Computed values

r²SCAN+D3(BJ) gives Ga3AlP2As2 (Cmm2) a calculated largest spacing between adjacent energy levels near the Fermi level of 1.609 eV and a calculated energy gap between occupied and unoccupied states of 1.609 eV.
optPBE-vdW gives the Bi_Sn defect in suredaite (PbSnS₃) (1 of 8 replaced) (remark: doubtful) a calculated largest spacing between adjacent energy levels near the Fermi level of 0.833 eV. Measurements on undoped PbSnS3 (orthorhombic, Pnma) find a band gap of 1.05 eV.